Calculations on the (110) surface of antifluorite Li2S (Fm-3m) (16.0 Å film) with WC yield a calculated smallest direct gap of 3.379 eV.